| compound | space group | functional | remark | result |
|---|---|---|---|---|
| EuOF | R-3m | DFT-r2SCAN | without LO-TO splitting | maximum zone-center phonon frequency (no LO-TO splitting) 432 cm^-1 |
| tetragonal AsSnTe2Ti2 | P-4m2, #115 | HSE06+D3(BJ) | - | N(E) within ~0.2 eV of EF 0.266 states/eV per atom; G_Hill 55.58 GPa; polycrystalline Young's modulus (Hill) 142.3 GPa; elastic stiffness c11 155.3 GPa; elastic stiffness c12 110.5 GPa; elastic stiffness c13 53.57 GPa |